Computed values

1. Fr₃Rb₂(O₂)₄ in #12: r²SCAN+rVV10 shortest O–O bond length 1.33 Å, Rb–O nearest-neighbor distance 2.73 Å, Fr–O nearest-neighbor distance 2.99 Å
2. La2Ga3 in Cmcm: r2SCAN elastic stiffness constant C11 99.4 GPa, elastic stiffness constant C12 31.2 GPa, elastic stiffness constant C13 29.9 GPa, elastic stiffness constant C22 118 GPa, elastic stiffness constant C23 29.5 GPa, elastic stiffness constant C33 138 GPa
3. Ca₂AgBiS₄ in #42: r2SCAN modulus of rigidity (G) 29.0 GPa, Young modulus 73.5 GPa, Poisson's coefficient ν 0.27, density 4.73 g/cm^3, inverse volume compressibility 53.0 GPa, Ranganathan–Ostoja-Starzewski anisotropy index 0.27
4. K₄Zn₃PdF₁₂ in #229: HSE06 calculated band gap 3.91 eV
5. RbK₂GaSb₂ in #72: r²SCAN+rVV10 electric field gradient (EFG) Vzz at rubidium nuclei -7.75 ×10²¹ V/m², EFG asymmetry parameter η at the Rb site 0.22, magnitude of e²qQ/h at the Rb site 25.0 MHz, maximum rubidium nuclear quadrupole resonance (NQR) frequency 12.6 MHz, electric field gradient (EFG) Vzz at potassium nuclei -2.49 ×10²¹ V/m², EFG asymmetry parameter η at the K site 0.27
6. C₁₄H₁₃NOS in #4: r²SCAN+rVV10 C 2p orbital occupancy per atom 2.8, centroid of the occupied C 2p PDOS (E_VBM = 0) -4.45 eV, H 1s orbital occupancy per atom 0.7, centroid of the occupied H 1s PDOS (E_VBM = 0) -5.51 eV, O 2p orbital occupancy per atom 4.7, centroid of the occupied O 2p PDOS (E_VBM = 0) -3.48 eV
7. Ni₂Te₃Se in #12: r²SCAN+rVV10 Fermi-level DOS projected onto Ni 3d orbitals (per eV per Ni atom) 0.52, Fermi-level DOS projected onto Te 5s orbitals (per eV per Te atom) 0.025, Fermi-level DOS projected onto Te 5p orbitals (per eV per Te atom) 0.42, Fermi-level DOS projected onto Se 4p orbitals (per eV per Se atom) 0.45
8. Sc₂HfZr in #160: r2SCAN Sc–Hf nearest-neighbor distance 3.16 Å, Sc–Zr nearest-neighbor distance 3.22 Å
9. CaVOS₂ in #12: r2SCAN magnitude of e²qQ/h at the O site 0.937 MHz, maximum oxygen nuclear quadrupole resonance (NQR) frequency 0.277 MHz
10. La₄RhCu in #11: r2SCAN modulus of rigidity (G) 14.8 GPa, Young modulus 39.1 GPa, Poisson's coefficient ν 0.32, density 6.70 g/cm^3, inverse volume compressibility 34.6 GPa, Ranganathan–Ostoja-Starzewski anisotropy index 0.81
11. Ti₄GaAl₅ in #83: r2SCAN colour parameter L* 77, a* 0.00, CIELAB b* (+ yellow, − blue) 1, C* (CIELAB color) 1
12. ZnBrF in P21/c: r²SCAN+rVV10 Zn–F nearest-neighbor distance 1.91 Å, Zn–Br nearest-neighbor distance 2.37 Å